First-principles data

crystal  symmetry  theory  result
MgNiRuP2  I-4m2, tetragonal  r2SCAN  average QTAIM atomic volume of Mg 6.0 Å^3; average QTAIM atomic volume of Ni 12.2 Å^3; average QTAIM atomic volume of Ru 17.6 Å^3; average QTAIM atomic volume of P 16.9 Å^3
PdSi  P4/nmm  r2SCAN  average QTAIM atomic volume of Pd 16.4 Å^3; average QTAIM atomic volume of Si 12.0 Å^3
RuPdPt2  P4/mmm, tetragonal  r2SCAN  average QTAIM atomic volume of Ru 12.8 Å^3; average QTAIM atomic volume of Pd 14.3 Å^3; average QTAIM atomic volume of Pt 15.9 Å^3
ScNi7  P-6m2, hexagonal  r2SCAN  average QTAIM atomic volume of Sc 9.1 Å^3; average QTAIM atomic volume of Ni 11.8 Å^3
Rb2(N3)Br  P4/mbm, tetragonal  r²SCAN+rVV10  average QTAIM atomic volume of Rb 26.6 Å^3; average QTAIM atomic volume of N 14.4 Å^3; average QTAIM atomic volume of Br 42.5 Å^3
Cr2Am(P2O7)2  P-1, triclinic  r²SCAN+U  average QTAIM atomic volume of Cr 7.6 Å^3; average QTAIM atomic volume of Am 22.6 Å^3; average QTAIM atomic volume of P 2.8 Å^3; average QTAIM atomic volume of O 14.7 Å^3
NiTa2O6  Pbcn  r²SCAN+U  average QTAIM atomic volume of Ni 8.8 Å^3; average QTAIM atomic volume of Ta 9.3 Å^3; average QTAIM atomic volume of O 12.3 Å^3
SrRuAl4  Pmma, orthorhombic  r2SCAN  average QTAIM atomic volume of Sr 19.7 Å^3; average QTAIM atomic volume of Ru 39.1 Å^3; average QTAIM atomic volume of Al 15.5 Å^3
Tb2B2C3  Cmmm, orthorhombic  r2SCAN  average QTAIM atomic volume of Tb 15.9 Å^3; average QTAIM atomic volume of B 8.2 Å^3; average QTAIM atomic volume of C 11.5 Å^3
NiPt5Cu6  Immm  r2SCAN  average QTAIM atomic volume of Ni 11.1 Å^3; average QTAIM atomic volume of Pt 17.0 Å^3; average QTAIM atomic volume of Cu 10.3 Å^3
Zr3NbSn2C2  P3m1, trigonal  r2SCAN  average QTAIM atomic volume of Zr 14.0 Å^3; average QTAIM atomic volume of Nb 14.5 Å^3; average QTAIM atomic volume of Sn 27.4 Å^3; average QTAIM atomic volume of C 14.0 Å^3
Ti3O4  Fmm2, orthorhombic  r²SCAN+U  average QTAIM atomic volume of Ti 8.3 Å^3; average QTAIM atomic volume of O 12.1 Å^3
RbHg2PaBr6  P21/c, monoclinic  r²SCAN+rVV10  average QTAIM atomic volume of Rb 29.2 Å^3; average QTAIM atomic volume of Hg 42.0 Å^3; average QTAIM atomic volume of Pa 19.0 Å^3; average QTAIM atomic volume of Br 39.5 Å^3
La3Ru4Ge4  I-43m, cubic  r2SCAN  average QTAIM atomic volume of La 22.7 Å^3; average QTAIM atomic volume of Ru 19.3 Å^3; average QTAIM atomic volume of Ge 20.0 Å^3
Hf2InSb3  P-4m2, tetragonal  r2SCAN  average QTAIM atomic volume of Hf 16.1 Å^3; average QTAIM atomic volume of In 21.7 Å^3; average QTAIM atomic volume of Sb 29.1 Å^3
Ca5MnBr12  C2/m, monoclinic  r²SCAN+U+rVV10  average QTAIM atomic volume of Ca 13.6 Å^3; average QTAIM atomic volume of Mn 12.6 Å^3; average QTAIM atomic volume of Br 39.8 Å^3
NaLi2NpBr8  P-1  r²SCAN+U  average QTAIM atomic volume of Na 10.2 Å^3; average QTAIM atomic volume of Li 4.0 Å^3; average QTAIM atomic volume of Np 18.7 Å^3; average QTAIM atomic volume of Br 42.2 Å^3
BaIn2Sn3  P6/mmm  r2SCAN  average QTAIM atomic volume of Ba 31.8 Å^3; average QTAIM atomic volume of In 28.5 Å^3; average QTAIM atomic volume of Sn 33.3 Å^3
Ir2InGa  P4/mmm, tetragonal  r2SCAN  average QTAIM atomic volume of Ir 18.8 Å^3; average QTAIM atomic volume of In 14.0 Å^3; average QTAIM atomic volume of Ga 9.7 Å^3
CeMgZn2  Fm-3m  r2SCAN  average QTAIM atomic volume of Ce 22.6 Å^3; average QTAIM atomic volume of Mg 7.5 Å^3; average QTAIM atomic volume of Zn 27.1 Å^3
In3SeBr7  P3m1  r²SCAN+rVV10  average QTAIM atomic volume of In 15.6 Å^3; average QTAIM atomic volume of Se 32.5 Å^3; average QTAIM atomic volume of Br 35.3 Å^3
Ba5Pd2Ga  I4/mcm, tetragonal  r2SCAN  average QTAIM atomic volume of Ba 34.2 Å^3; average QTAIM atomic volume of Pd 35.6 Å^3; average QTAIM atomic volume of Ga 53.1 Å^3
Y4Rh7Sb6  Im-3m, cubic  r2SCAN  average QTAIM atomic volume of Y 14.7 Å^3; average QTAIM atomic volume of Rh 19.8 Å^3; average QTAIM atomic volume of Sb 22.9 Å^3
Rb2PdSnBr6  Fm-3m, cubic  r²SCAN+rVV10  average QTAIM atomic volume of Rb 30.9 Å^3; average QTAIM atomic volume of Pd 16.9 Å^3; average QTAIM atomic volume of Sn 19.3 Å^3; average QTAIM atomic volume of Br 36.8 Å^3
GdFeB4  Pbam, orthorhombic  r2SCAN  average QTAIM atomic volume of Gd 14.0 Å^3; average QTAIM atomic volume of Fe 9.9 Å^3; average QTAIM atomic volume of B 8.7 Å^3
C6H8BrN  Pnma, orthorhombic  r²SCAN+rVV10  average QTAIM atomic volume of C 10.2 Å^3; average QTAIM atomic volume of H 5.8 Å^3; average QTAIM atomic volume of N 12.9 Å^3; average QTAIM atomic volume of Br 43.5 Å^3
Li6Pt2Cu  R-3m, rhombohedral  r2SCAN  average QTAIM atomic volume of Li 3.4 Å^3; average QTAIM atomic volume of Pt 36.7 Å^3; average QTAIM atomic volume of Cu 25.5 Å^3
Ba2CoF6  Cmce, orthorhombic  r²SCAN+U  average QTAIM atomic volume of Ba 23.4 Å^3; average QTAIM atomic volume of Co 9.3 Å^3; average QTAIM atomic volume of F 15.7 Å^3
Sc2ZrIr3  P4/mmm, tetragonal  r2SCAN  average QTAIM atomic volume of Sc 9.6 Å^3; average QTAIM atomic volume of Zr 12.3 Å^3; average QTAIM atomic volume of Ir 23.6 Å^3
SnV6O12  R-3, rhombohedral  r²SCAN+U  average QTAIM atomic volume of Sn 9.6 Å^3; average QTAIM atomic volume of V 7.7 Å^3; average QTAIM atomic volume of O 11.2 Å^3
orthorhombic SrPbO3  Pnma  r2SCAN  average QTAIM atomic volume of Sr 16.6 Å^3; average QTAIM atomic volume of Pb 13.7 Å^3; average QTAIM atomic volume of O 14.5 Å^3
As8Te3  R-3m, rhombohedral  r²SCAN+rVV10  average QTAIM atomic volume of As 22.2 Å^3; average QTAIM atomic volume of Te 30.4 Å^3